Formula  Symmetry  Method  Result
Co4ZnSi3  R3  r2SCAN meta-GGA  average volume per atom 11 Å³/atom
In2Se2S  I41md  HSE06 hybrid DFT  birefringence at 248 nm from the HSE06 band structure 0.151; refractive index n at 248 nm from the HSE06 band structure 2.89
tetragonal ordered CdTe0.2S0.8  I-4, tetragonal  r²SCAN+rVV10  net magnetic moment μ 0.0 μ_B/atom
orthorhombic B4WY  Pbam, orthorhombic  r²SCAN+rVV10  net magnetic moment μ 0.0 μ_B/atom